First-principles data

We ran rVV10 on the point defect P_{Te} (site 1 of 3) in Sn5Te6 [C2/m, #12] (1-in-18 replacement) and found that its DOS within ~0.4 eV of EF is 0.536 states/eV per atom.
When Sb substituting for Mo (3-fold site) in MoReS3Te [Pm] (1 in 4) is calculated with r²SCAN+rVV10, the DOS within ~0.4 eV of EF is 0.323 states/eV per atom.